Relaxed structures from a DFT study of an adlayer of vtms on Al/Cu-terminated η2-CuAl(001) (axes b < c < a)

They can include metastable forms and reference structures, such as a clean host or a free molecule. Learned potentials proposed many of the starting structures, and made any amorphous part.

A slab (Al72C20Cu66H48Si4), relaxed in rev-vdW-DF2 with the first 96 atoms held:
210
Lattice="12.7364 0 0 -3.9308 11.6078 0 0 0 30" pbc="T T F"
Al 2.988 1.012 6
Al 9.356 1.012 6
Cu 0.957 2.48 6.026
Cu 7.325 2.48 6.026
Al 1.677 4.881 6
Al 8.045 4.881 6
Cu -0.354 6.35 6.026
Cu 6.015 6.35 6.026
Al 0.367 8.75 6
Al 6.735 8.75 6
Cu -1.664 10.219 6.026
Cu 4.704 10.219 6.026
Al 0.236 0.08 6.053
Al 6.604 0.08 6.053
Al -1.074 3.949 6.053
Al 5.294 3.949 6.053
Al -2.385 7.819 6.053
Al 3.984 7.819 6.053
Cu 3.058 3.192 7.314
Cu 9.426 3.192 7.314
Cu 1.748 7.061 7.314
Cu 8.116 7.061 7.314
Cu 0.438 10.931 7.314
Cu 6.806 10.931 7.314
Cu 5.284 1.789 7.399
Cu 11.652 1.789 7.399
Cu 3.973 5.659 7.399
Cu 10.341 5.659 7.399
Cu 2.663 9.528 7.399
Cu 9.031 9.528 7.399
Al 0.909 2.464 8.638
Al 7.277 2.464 8.638
Al -0.401 6.334 8.638
Al 5.967 6.334 8.638
Al -1.711 10.203 8.638
Al 4.657 10.203 8.638
Al 3.487 1.181 8.86
Al 9.855 1.181 8.86
Al 2.177 5.05 8.86
Al 8.545 5.05 8.86
Al 0.866 8.919 8.86
Al 7.235 8.919 8.86
Al 4.754 3.767 9.083
Al 11.123 3.767 9.083
Al 3.444 7.636 9.083
Al 9.812 7.636 9.083
Al 2.134 11.505 9.083
Al 8.502 11.505 9.083
Cu 1.69 0.572 10.321
Cu 8.059 0.572 10.321
Cu 0.38 4.442 10.321
Cu 6.748 4.442 10.321
Cu -0.93 8.311 10.321
Cu 5.438 8.311 10.321
Cu 2.605 3.039 10.406
Cu 8.974 3.039 10.406
Cu 1.295 6.908 10.406
Cu 7.663 6.908 10.406
Cu -0.015 10.777 10.406
Cu 6.353 10.777 10.406
Al 3.986 1.35 11.72
Al 10.354 1.35 11.72
Al 0.37 2.282 11.668
Al 6.738 2.282 11.668
Cu 4.707 3.75 11.694
Cu 11.075 3.75 11.694
Al 2.676 5.219 11.72
Al 9.044 5.219 11.72
Al -0.941 6.151 11.668
Al 5.427 6.151 11.668
Cu 3.397 7.62 11.694
Cu 9.765 7.62 11.694
Al 1.366 9.088 11.72
Al 7.734 9.088 11.72
Al -2.251 10.02 11.668
Al 4.117 10.02 11.668
Cu 2.086 11.489 11.694
Cu 8.455 11.489 11.694
Cu 1.75 0.593 12.982
Cu 8.119 0.593 12.982
Cu 0.44 4.462 12.982
Cu 6.808 4.462 12.982
Cu -0.87 8.331 12.982
Cu 5.498 8.331 12.982
Cu 2.666 3.059 13.067
Cu 9.034 3.059 13.067
Cu 1.355 6.928 13.067
Cu 7.723 6.928 13.067
Cu 0.045 10.798 13.067
Cu 6.413 10.798 13.067
Al 4.659 3.734 14.305
Al 11.028 3.734 14.305
Al 3.349 7.604 14.305
Al 9.717 7.604 14.305
Al 2.039 11.473 14.305
Al 8.407 11.473 14.305
Al 5.887 6.295 14.507
Al -1.794 10.16 14.514
Al 0.92 2.493 14.635
Al 7.291 2.477 14.639
Al -0.375 6.324 14.644
Al 4.676 10.22 14.641
Al 3.469 1.123 14.702
Al 9.829 1.173 14.701
Al 2.169 5.048 14.714
Al 8.482 5.084 14.717
Al 0.836 8.94 14.736
Al 7.249 8.89 14.739
Cu 1.274 0.43 16.037
Cu 5.427 1.83 15.976
Cu 11.814 1.788 15.991
Cu 10.471 5.718 15.985
Cu 5.057 8.183 16.023
Cu 7.614 0.408 16.103
Cu 4.123 5.779 16.075
Cu -1.325 8.16 16.08
Cu 2.832 9.595 16.066
Cu -0.094 4.285 16.159
Cu 6.27 4.287 16.154
Cu 9.251 9.562 16.16
Al 10.297 3.402 17.071
Al 3.918 3.533 17.104
Cu 9.742 0.942 17.164
Cu 3.335 1.175 17.168
Cu 8.41 4.933 17.176
Cu 1.984 5.093 17.182
Al 6.563 6.569 17.177
Cu 0.81 8.89 17.224
Cu 7.149 8.979 17.221
Al -1.146 10.388 17.199
Al 7.573 2.499 17.592
Al 1.176 2.567 17.601
Al -0.059 6.514 17.61
Al 1.585 11.432 17.643
Al 8.016 11.369 17.647
Al 9.321 7.357 17.672
Al 2.901 7.458 17.651
Al 4.914 10.198 17.672
H -1.413 5.144 19.146
H 4.926 7.304 19.149
C 0.338 1.966 19.343
C 6.592 2.092 19.311
H 5.743 2.802 19.323
C -1.186 6.222 19.255
C 3.972 7.852 19.33
C 0.018 0.463 19.376
C 6.126 0.628 19.42
H -0.584 2.572 19.446
C 4.229 9.358 19.412
H -2.962 11.497 19.426
C 10.248 7.027 19.455
H 7.031 0.035 19.637
H 3.28 9.862 19.649
H -2.226 8.05 19.8
H 7.141 5.393 19.928
H 9.529 0.548 19.982
H 2.565 4.927 20.007
H 7.175 9.323 19.969
H 9.574 3.823 20.113
H -0.525 6.295 20.139
H 0.133 9.729 20.108
H -1.094 11.017 20.15
H 1.005 2.265 20.174
H 7.246 2.371 20.161
H 4.942 9.626 20.214
H 4.29 4.865 20.444
H 3.447 2.249 20.465
H 6.945 7.086 20.457
H 0.929 7.726 20.467
C 7.413 6.125 20.709
C -0.228 10.593 20.685
C 3.305 5.244 20.764
H 8.743 9.225 20.794
Si 5 0.344 20.925
C 10.06 0.685 20.941
Si 9.292 6.196 20.885
Si 3.321 7.117 20.941
C 7.735 9.665 20.858
Si 7.856 11.541 20.902
C 9.773 4.378 21.046
H 10.098 1.764 21.146
C 4.021 1.894 21.337
H 10.831 4.228 21.312
C 1.581 7.704 21.352
H 9.449 0.215 21.73
H 4.667 2.718 21.67
H 3.046 4.746 21.711
H 6.973 5.766 21.654
H 7.238 9.252 21.75
H -0.591 10.22 21.657
H 9.155 3.918 21.835
H 1.587 8.711 21.79
H 3.299 1.681 22.142
H 1.121 7.026 22.09
H 2.794 10.643 22.203
H 5.434 7.274 22.318
C 4.396 7.619 22.411
C 2.183 11.538 22.394
C -0.029 0.446 22.467
H 0.088 1.539 22.524
C 9.789 7.021 22.509
H 4.413 8.715 22.529
H -2.953 11.605 22.494
H 6.806 0.766 22.587
H -1.85 7.008 22.613
H 9.46 8.067 22.58
H 3.98 7.196 23.34
H 1.6 11.364 23.312
H 12.168 0.119 23.369
H 9.366 6.476 23.369

A slab (Al72C25Cu66H60Si5), relaxed in rev-vdW-DF2 with the first 96 atoms held:
228
Lattice="12.7364 0 0 -3.9308 11.6078 0 0 0 30" pbc="T T F"
Al 2.988 1.012 6
Al 9.356 1.012 6
Cu 0.957 2.48 6.026
Cu 7.325 2.48 6.026
Al 1.677 4.881 6
Al 8.045 4.881 6
Cu -0.354 6.35 6.026
Cu 6.015 6.35 6.026
Al 0.367 8.75 6
Al 6.735 8.75 6
Cu -1.664 10.219 6.026
Cu 4.704 10.219 6.026
Al 0.236 0.08 6.053
Al 6.604 0.08 6.053
Al -1.074 3.949 6.053
Al 5.294 3.949 6.053
Al -2.385 7.819 6.053
Al 3.984 7.819 6.053
Cu 3.058 3.192 7.314
Cu 9.426 3.192 7.314
Cu 1.748 7.061 7.314
Cu 8.116 7.061 7.314
Cu 0.438 10.931 7.314
Cu 6.806 10.931 7.314
Cu 5.284 1.789 7.399
Cu 11.652 1.789 7.399
Cu 3.973 5.659 7.399
Cu 10.341 5.659 7.399
Cu 2.663 9.528 7.399
Cu 9.031 9.528 7.399
Al 0.909 2.464 8.638
Al 7.277 2.464 8.638
Al -0.401 6.334 8.638
Al 5.967 6.334 8.638
Al -1.711 10.203 8.638
Al 4.657 10.203 8.638
Al 3.487 1.181 8.86
Al 9.855 1.181 8.86
Al 2.177 5.05 8.86
Al 8.545 5.05 8.86
Al 0.866 8.919 8.86
Al 7.235 8.919 8.86
Al 4.754 3.767 9.083
Al 11.123 3.767 9.083
Al 3.444 7.636 9.083
Al 9.812 7.636 9.083
Al 2.134 11.505 9.083
Al 8.502 11.505 9.083
Cu 1.69 0.572 10.321
Cu 8.059 0.572 10.321
Cu 0.38 4.442 10.321
Cu 6.748 4.442 10.321
Cu -0.93 8.311 10.321
Cu 5.438 8.311 10.321
Cu 2.605 3.039 10.406
Cu 8.974 3.039 10.406
Cu 1.295 6.908 10.406
Cu 7.663 6.908 10.406
Cu -0.015 10.777 10.406
Cu 6.353 10.777 10.406
Al 3.986 1.35 11.72
Al 10.354 1.35 11.72
Al 0.37 2.282 11.668
Al 6.738 2.282 11.668
Cu 4.707 3.75 11.694
Cu 11.075 3.75 11.694
Al 2.676 5.219 11.72
Al 9.044 5.219 11.72
Al -0.941 6.151 11.668
Al 5.427 6.151 11.668
Cu 3.397 7.62 11.694
Cu 9.765 7.62 11.694
Al 1.366 9.088 11.72
Al 7.734 9.088 11.72
Al -2.251 10.02 11.668
Al 4.117 10.02 11.668
Cu 2.086 11.489 11.694
Cu 8.455 11.489 11.694
Cu 1.75 0.593 12.982
Cu 8.119 0.593 12.982
Cu 0.44 4.462 12.982
Cu 6.808 4.462 12.982
Cu -0.87 8.331 12.982
Cu 5.498 8.331 12.982
Cu 2.666 3.059 13.067
Cu 9.034 3.059 13.067
Cu 1.355 6.928 13.067
Cu 7.723 6.928 13.067
Cu 0.045 10.798 13.067
Cu 6.413 10.798 13.067
Al 4.659 3.734 14.305
Al 11.028 3.734 14.305
Al 3.349 7.604 14.305
Al 9.717 7.604 14.305
Al 2.039 11.473 14.305
Al 8.407 11.473 14.305
Al -1.823 10.16 14.477
Al 4.618 10.215 14.536
Al 7.239 2.426 14.592
Al 0.9 2.464 14.591
Al 5.977 6.363 14.636
Al 3.5 1.153 14.717
Al 9.828 1.169 14.691
Al 8.541 4.997 14.714
Al -0.391 6.343 14.65
Al 2.125 5.014 14.765
Al 0.783 8.944 14.764
Al 7.187 8.95 14.761
Cu 2.801 9.61 15.921
Cu 1.299 0.448 15.996
Cu 11.812 1.817 15.996
Cu 4.106 5.693 15.956
Cu -0.079 4.27 16.093
Cu 6.309 4.298 16.061
Cu 10.499 5.688 16.089
Cu 9.177 9.652 16.098
Cu 7.588 0.439 16.214
Cu 5.486 1.855 16.163
Cu -1.413 8.134 16.192
Cu 4.979 8.169 16.154
Cu 9.754 1.104 17.122
Cu 8.309 5.124 17.148
Al 2.679 7.382 17.098
Al -1.156 10.412 17.12
Cu 3.38 1.207 17.174
Al 9.044 7.429 17.194
Cu 0.719 8.708 17.248
Cu 1.986 5.019 17.265
Cu 7.096 8.898 17.264
Al 5.163 10.372 17.263
Al 10.493 3.522 17.36
Al 1.239 2.556 17.544
Al 4.158 3.632 17.524
Al 1.536 11.226 17.51
Al 7.617 2.64 17.61
Al 7.992 11.401 17.641
Al -0.255 6.356 17.71
Al 6.168 6.444 17.652
H 4.124 6.401 18.976
C 1.899 8.681 18.952
H -2.76 11.433 19.034
H 2.931 8.262 19.051
C 1.949 10.183 19.247
C 0.226 0.355 19.303
C 0.524 1.863 19.317
C 9.873 3.343 19.285
C 4.829 4.383 19.282
H -0.515 4.654 19.334
C 1.539 5.239 19.264
C 5.074 5.901 19.277
C 8.322 3.425 19.422
H 8.009 4.492 19.436
H 5.762 3.848 19.523
C 0.072 5.577 19.531
H 2.985 10.464 19.499
H -0.38 2.44 19.573
H 10.243 2.365 19.647
H 1.284 8.082 19.636
H 3.297 0.93 19.728
H 1.85 4.276 19.701
H 2.219 6.005 19.666
H 8.754 0.554 19.93
H 10.354 4.111 19.911
H -1.476 10.074 19.86
H 4.944 1.52 20.016
H 7.001 0.662 20.121
H 1.278 2.116 20.088
H 4.097 4.093 20.062
H 9.447 8.949 20.144
H 5.42 9.004 20.067
H -0.564 8.595 20.189
H 7.681 9.056 20.246
C 4.151 0.88 20.428
C 7.956 0.801 20.647
C -0.753 9.615 20.551
Si 0.786 10.696 20.652
H 7.892 6.759 20.754
C 8.618 9.335 20.754
Si 5.408 6.643 20.979
C 5.011 8.491 20.953
H 3.921 8.655 20.963
Si 8.647 11.202 20.982
Si 7.961 2.608 21.12
H 6.174 11.13 21.179
H 9.977 5.58 21.262
H -2.273 7.282 21.293
H 3.826 1.329 21.38
Si -0.257 5.833 21.378
H 7.998 0.093 21.485
H 5.45 3.028 21.515
C 7.188 6.362 21.498
H -1.253 9.536 21.527
H 7.39 5.291 21.609
H 1.706 7.431 21.646
C 10.915 0.027 21.715
H 10.717 1.105 21.709
H -0.333 3.33 21.744
C -2.048 6.289 21.704
H 8.637 8.812 21.722
H 5.421 8.986 21.848
H 3.23 5.804 21.882
H 2.132 0.084 21.991
C 6.366 2.904 22.097
H 10.292 3.084 22.089
H 1.253 4.003 22.172
C 0.167 4.189 22.214
C 0.829 7.123 22.233
C 1.082 0.153 22.295
C 4.256 5.883 22.269
C 9.25 3.071 22.424
C 1.562 10.543 22.369
H 7.415 6.844 22.463
H 0.255 8.025 22.476
H 2.172 9.636 22.484
H 0.882 1.2 22.574
H 4.569 4.879 22.583
H 2.197 11.409 22.595
H 6.231 2.023 22.748
H 6.474 3.773 22.759
H 9.02 4.065 22.838
H 10.488 6.323 22.788
H 6.951 11.299 22.765
H 0.765 10.509 23.131
H 4.221 6.521 23.167
H 1.209 6.707 23.18
H -2.981 11.149 23.203
H 9.169 2.346 23.252
H -0.125 4.215 23.277

A slab (Al72C25Cu66H60Si5), relaxed in rev-vdW-DF2 with the first 96 atoms held:
228
Lattice="12.7364 0 0 -3.9308 11.6078 0 0 0 30" pbc="T T F"
Al 2.988 1.012 6
Al 9.356 1.012 6
Cu 0.957 2.48 6.026
Cu 7.325 2.48 6.026
Al 1.677 4.881 6
Al 8.045 4.881 6
Cu -0.354 6.35 6.026
Cu 6.015 6.35 6.026
Al 0.367 8.75 6
Al 6.735 8.75 6
Cu -1.664 10.219 6.026
Cu 4.704 10.219 6.026
Al 0.236 0.08 6.053
Al 6.604 0.08 6.053
Al -1.074 3.949 6.053
Al 5.294 3.949 6.053
Al -2.385 7.819 6.053
Al 3.984 7.819 6.053
Cu 3.058 3.192 7.314
Cu 9.426 3.192 7.314
Cu 1.748 7.061 7.314
Cu 8.116 7.061 7.314
Cu 0.438 10.931 7.314
Cu 6.806 10.931 7.314
Cu 5.284 1.789 7.399
Cu 11.652 1.789 7.399
Cu 3.973 5.659 7.399
Cu 10.341 5.659 7.399
Cu 2.663 9.528 7.399
Cu 9.031 9.528 7.399
Al 0.909 2.464 8.638
Al 7.277 2.464 8.638
Al -0.401 6.334 8.638
Al 5.967 6.334 8.638
Al -1.711 10.203 8.638
Al 4.657 10.203 8.638
Al 3.487 1.181 8.86
Al 9.855 1.181 8.86
Al 2.177 5.05 8.86
Al 8.545 5.05 8.86
Al 0.866 8.919 8.86
Al 7.235 8.919 8.86
Al 4.754 3.767 9.083
Al 11.123 3.767 9.083
Al 3.444 7.636 9.083
Al 9.812 7.636 9.083
Al 2.134 11.505 9.083
Al 8.502 11.505 9.083
Cu 1.69 0.572 10.321
Cu 8.059 0.572 10.321
Cu 0.38 4.442 10.321
Cu 6.748 4.442 10.321
Cu -0.93 8.311 10.321
Cu 5.438 8.311 10.321
Cu 2.605 3.039 10.406
Cu 8.974 3.039 10.406
Cu 1.295 6.908 10.406
Cu 7.663 6.908 10.406
Cu -0.015 10.777 10.406
Cu 6.353 10.777 10.406
Al 3.986 1.35 11.72
Al 10.354 1.35 11.72
Al 0.37 2.282 11.668
Al 6.738 2.282 11.668
Cu 4.707 3.75 11.694
Cu 11.075 3.75 11.694
Al 2.676 5.219 11.72
Al 9.044 5.219 11.72
Al -0.941 6.151 11.668
Al 5.427 6.151 11.668
Cu 3.397 7.62 11.694
Cu 9.765 7.62 11.694
Al 1.366 9.088 11.72
Al 7.734 9.088 11.72
Al -2.251 10.02 11.668
Al 4.117 10.02 11.668
Cu 2.086 11.489 11.694
Cu 8.455 11.489 11.694
Cu 1.75 0.593 12.982
Cu 8.119 0.593 12.982
Cu 0.44 4.462 12.982
Cu 6.808 4.462 12.982
Cu -0.87 8.331 12.982
Cu 5.498 8.331 12.982
Cu 2.666 3.059 13.067
Cu 9.034 3.059 13.067
Cu 1.355 6.928 13.067
Cu 7.723 6.928 13.067
Cu 0.045 10.798 13.067
Cu 6.413 10.798 13.067
Al 4.659 3.734 14.305
Al 11.028 3.734 14.305
Al 3.349 7.604 14.305
Al 9.717 7.604 14.305
Al 2.039 11.473 14.305
Al 8.407 11.473 14.305
Al 4.571 10.185 14.514
Al 7.26 2.425 14.613
Al 0.905 2.475 14.634
Al -0.41 6.327 14.607
Al -1.747 10.203 14.582
Al 9.829 1.132 14.682
Al 3.47 1.184 14.716
Al 8.564 4.945 14.74
Al 2.113 5.023 14.75
Al 6.062 6.359 14.714
Al 0.84 8.912 14.704
Al 7.19 8.966 14.741
Cu 4.108 5.65 15.938
Cu 11.763 1.875 15.989
Cu -1.307 8.19 16.012
Cu 2.817 9.574 16.047
Cu 1.267 0.425 16.055
Cu 5.436 1.9 16.105
Cu -0.14 4.311 16.101
Cu 6.345 4.29 16.104
Cu 10.489 5.781 16.093
Cu 4.966 8.152 16.136
Cu 9.177 9.619 16.076
Cu 7.58 0.377 16.224
Cu 8.07 5.953 16.887
Al 1.232 11.225 17.034
Cu 9.711 1.172 17.116
Al 2.657 7.289 17.063
Al 5.459 10.337 17.108
Cu 3.275 1.232 17.183
Cu 1.969 4.923 17.225
Cu 7.242 8.443 17.182
Cu 0.74 8.765 17.19
Al 10.304 3.648 17.366
Al 4.112 3.599 17.538
Al 7.554 2.549 17.59
Al 1.125 2.555 17.583
Al -1.405 10.287 17.557
Al 8.022 11.417 17.572
Al 9.613 7.667 17.705
Al -0.159 6.41 17.759
Al 5.823 6.379 17.752
C 1.507 5.025 19.229
H 3.933 6.316 19.238
H 0.974 0.12 19.348
C -0.046 0.516 19.34
C 0.134 2.032 19.275
H -0.819 2.577 19.345
C 9.485 3.839 19.25
H 7.393 4.367 19.337
C 7.99 3.439 19.381
C 4.645 4.282 19.361
H -0.61 4.631 19.368
C 4.895 5.79 19.438
C -1.904 9.614 19.42
C 0.086 5.478 19.547
C -2.21 8.115 19.451
H 1.477 10.251 19.547
H 5.546 3.723 19.637
H 9.645 4.883 19.574
H 2.241 5.753 19.606
H -1.319 7.495 19.623
H -2.868 10.104 19.574
H 7.516 0.255 19.69
H 1.774 4.054 19.669
H 3.502 1.006 19.774
H 5.692 10.926 19.821
H 10.128 3.207 19.885
H 5.439 8.856 19.937
H 5.895 0.911 20.022
H 9.74 1.07 20.014
H 0.978 8.602 19.973
H 0.755 2.377 20.12
H 3.856 3.962 20.068
H 9.825 7.87 20.265
H 7.844 9.054 20.298
C 1.01 9.643 20.336
C 6.903 0.761 20.447
C 9.951 0.111 20.51
H 7.859 6.774 20.458
H 3.831 8.444 20.567
Si -0.722 10.28 20.733
C 3.24 0.562 20.754
C 4.912 8.405 20.791
Si 7.841 11.499 20.864
Si 7.514 2.464 20.974
Si 5.43 6.611 21.049
H 2.265 0.977 21.053
H 1.686 9.677 21.203
C 8.052 9.663 21.191
H 6.791 0.081 21.305
C 7.284 6.422 21.329
H 9.329 0.032 21.411
Si -0.013 5.683 21.446
H 3.985 0.91 21.487
H 7.552 5.369 21.489
H 5.095 3.005 21.638
H 2.006 7.163 21.646
H 9.045 9.393 21.57
H 5.088 9.038 21.673
H 9.94 2.447 21.84
H 10.349 4.977 21.778
H 0.226 3.209 21.872
H -2.277 6.744 21.857
H 1.8 4.021 22.002
H 7.318 9.378 21.961
C 6.092 3.025 22.091
C -1.764 5.812 22.127
C 8.924 2.531 22.237
C 0.724 4.122 22.213
C 1.057 7.042 22.186
H 7.624 6.989 22.21
H 0.565 8.015 22.239
H 3.906 5.097 22.404
C 12.232 0.732 22.493
H 6.251 4.008 22.546
C -1.225 9.796 22.494
H 0.583 0.801 22.643
H 11.815 1.74 22.609
C 4.506 6 22.588
H -1.506 8.739 22.603
H 8.851 3.494 22.769
H -2.078 10.406 22.824
H 6.093 2.289 22.917
H 8.789 1.736 22.989
H 3.825 6.782 22.953
H -1.719 5.757 23.228
H 1.303 6.735 23.216
H -0.393 9.995 23.189
H 11.824 0.117 23.314
H 0.608 4.177 23.308
H 5.206 5.766 23.405

A slab (Al72C25Cu66H60Si5), relaxed in rev-vdW-DF2 with the first 96 atoms held:
228
Lattice="12.7364 0 0 -3.9308 11.6078 0 0 0 30" pbc="T T F"
Al 2.988 1.012 6
Al 9.356 1.012 6
Cu 0.957 2.48 6.026
Cu 7.325 2.48 6.026
Al 1.677 4.881 6
Al 8.045 4.881 6
Cu -0.354 6.35 6.026
Cu 6.015 6.35 6.026
Al 0.367 8.75 6
Al 6.735 8.75 6
Cu -1.664 10.219 6.026
Cu 4.704 10.219 6.026
Al 0.236 0.08 6.053
Al 6.604 0.08 6.053
Al -1.074 3.949 6.053
Al 5.294 3.949 6.053
Al -2.385 7.819 6.053
Al 3.984 7.819 6.053
Cu 3.058 3.192 7.314
Cu 9.426 3.192 7.314
Cu 1.748 7.061 7.314
Cu 8.116 7.061 7.314
Cu 0.438 10.931 7.314
Cu 6.806 10.931 7.314
Cu 5.284 1.789 7.399
Cu 11.652 1.789 7.399
Cu 3.973 5.659 7.399
Cu 10.341 5.659 7.399
Cu 2.663 9.528 7.399
Cu 9.031 9.528 7.399
Al 0.909 2.464 8.638
Al 7.277 2.464 8.638
Al -0.401 6.334 8.638
Al 5.967 6.334 8.638
Al -1.711 10.203 8.638
Al 4.657 10.203 8.638
Al 3.487 1.181 8.86
Al 9.855 1.181 8.86
Al 2.177 5.05 8.86
Al 8.545 5.05 8.86
Al 0.866 8.919 8.86
Al 7.235 8.919 8.86
Al 4.754 3.767 9.083
Al 11.123 3.767 9.083
Al 3.444 7.636 9.083
Al 9.812 7.636 9.083
Al 2.134 11.505 9.083
Al 8.502 11.505 9.083
Cu 1.69 0.572 10.321
Cu 8.059 0.572 10.321
Cu 0.38 4.442 10.321
Cu 6.748 4.442 10.321
Cu -0.93 8.311 10.321
Cu 5.438 8.311 10.321
Cu 2.605 3.039 10.406
Cu 8.974 3.039 10.406
Cu 1.295 6.908 10.406
Cu 7.663 6.908 10.406
Cu -0.015 10.777 10.406
Cu 6.353 10.777 10.406
Al 3.986 1.35 11.72
Al 10.354 1.35 11.72
Al 0.37 2.282 11.668
Al 6.738 2.282 11.668
Cu 4.707 3.75 11.694
Cu 11.075 3.75 11.694
Al 2.676 5.219 11.72
Al 9.044 5.219 11.72
Al -0.941 6.151 11.668
Al 5.427 6.151 11.668
Cu 3.397 7.62 11.694
Cu 9.765 7.62 11.694
Al 1.366 9.088 11.72
Al 7.734 9.088 11.72
Al -2.251 10.02 11.668
Al 4.117 10.02 11.668
Cu 2.086 11.489 11.694
Cu 8.455 11.489 11.694
Cu 1.75 0.593 12.982
Cu 8.119 0.593 12.982
Cu 0.44 4.462 12.982
Cu 6.808 4.462 12.982
Cu -0.87 8.331 12.982
Cu 5.498 8.331 12.982
Cu 2.666 3.059 13.067
Cu 9.034 3.059 13.067
Cu 1.355 6.928 13.067
Cu 7.723 6.928 13.067
Cu 0.045 10.798 13.067
Cu 6.413 10.798 13.067
Al 4.659 3.734 14.305
Al 11.028 3.734 14.305
Al 3.349 7.604 14.305
Al 9.717 7.604 14.305
Al 2.039 11.473 14.305
Al 8.407 11.473 14.305
Al 4.571 10.185 14.514
Al 7.26 2.424 14.613
Al 0.904 2.475 14.633
Al -0.41 6.327 14.607
Al -1.746 10.203 14.582
Al 9.829 1.131 14.683
Al 3.47 1.184 14.716
Al 8.565 4.945 14.739
Al 6.062 6.358 14.714
Al 0.84 8.912 14.704
Al 7.19 8.966 14.741
Al 2.112 5.022 14.751
Cu 4.108 5.649 15.937
Cu 11.763 1.874 15.99
Cu -1.307 8.189 16.013
Cu 2.817 9.573 16.046
Cu 1.268 0.424 16.055
Cu 5.436 1.899 16.105
Cu -0.139 4.309 16.101
Cu 6.345 4.289 16.104
Cu 10.49 5.78 16.093
Cu 4.967 8.152 16.135
Cu 9.177 9.618 16.077
Cu 7.58 0.377 16.224
Cu 8.072 5.949 16.89
Al 1.232 11.224 17.035
Cu 9.712 1.17 17.117
Al 2.657 7.288 17.062
Al 5.46 10.335 17.108
Cu 3.276 1.229 17.183
Cu 1.97 4.923 17.227
Cu 7.243 8.439 17.181
Cu 0.74 8.764 17.189
Al 10.303 3.647 17.367
Al 4.111 3.597 17.537
Al 7.554 2.547 17.592
Al 1.126 2.554 17.582
Al -1.406 10.285 17.559
Al 8.024 11.417 17.574
Al 9.613 7.665 17.705
Al -0.158 6.41 17.759
Al 5.824 6.377 17.751
C 1.508 5.027 19.229
H 3.932 6.314 19.237
H 0.978 0.117 19.348
C -0.042 0.514 19.342
C 0.14 2.03 19.276
H -0.814 2.575 19.349
C 9.486 3.835 19.252
H 7.394 4.363 19.341
C 7.99 3.435 19.384
C 4.645 4.281 19.36
H -0.609 4.63 19.368
C 4.895 5.788 19.437
C -1.903 9.61 19.422
C 0.086 5.477 19.548
C -2.211 8.112 19.451
H 1.478 10.242 19.547
H 5.547 3.721 19.635
H 9.647 4.878 19.577
H 2.24 5.756 19.606
H -1.321 7.49 19.624
H -2.867 10.101 19.577
H 7.52 0.25 19.695
H 1.776 4.056 19.668
H 3.507 1 19.778
H 5.696 10.928 19.825
H 10.129 3.201 19.885
H 5.442 8.854 19.933
H 5.898 0.903 20.026
H 9.746 1.071 20.019
H 0.979 8.594 19.976
H 0.763 2.373 20.119
H 3.856 3.961 20.067
H 9.823 7.867 20.265
H 7.845 9.052 20.301
C 1.011 9.635 20.338
C 9.956 0.111 20.514
C 6.906 0.756 20.451
H 7.859 6.77 20.455
H 3.833 8.444 20.563
Si -0.72 10.273 20.735
C 3.244 0.556 20.757
C 4.914 8.405 20.788
Si 7.846 11.497 20.867
Si 7.515 2.461 20.977
Si 5.431 6.61 21.048
H 2.27 0.971 21.057
H 1.688 9.67 21.203
C 8.054 9.661 21.194
H 6.795 0.076 21.311
C 7.285 6.421 21.327
H 9.335 0.033 21.415
Si -0.012 5.68 21.447
H 3.99 0.902 21.491
H 7.551 5.367 21.489
H 5.094 3.002 21.635
H 2.01 7.155 21.649
H 9.046 9.389 21.573
H 5.089 9.039 21.669
H 9.939 2.449 21.847
H 10.351 4.972 21.785
H 0.222 3.205 21.869
H -2.277 6.739 21.858
H 1.798 4.013 21.997
H 7.318 9.377 21.963
C 6.09 3.022 22.09
C -1.762 5.809 22.13
C 8.922 2.53 22.242
C 0.723 4.116 22.211
C 1.061 7.035 22.19
H 7.625 6.989 22.207
H 0.571 8.009 22.244
H 3.9 5.103 22.404
C 12.237 0.729 22.497
H 6.247 4.005 22.545
C -1.222 9.788 22.495
H 0.588 0.803 22.645
H 11.816 1.735 22.614
C 4.507 6.001 22.589
H -1.503 8.731 22.605
H 8.846 3.492 22.774
H -2.077 10.398 22.826
H 6.089 2.287 22.916
H 8.788 1.734 22.994
H 3.833 6.787 22.958
H -1.716 5.757 23.231
H 1.307 6.726 23.219
H -0.391 9.989 23.191
H 11.833 0.112 23.316
H 0.609 4.17 23.307
H 5.208 5.761 23.402
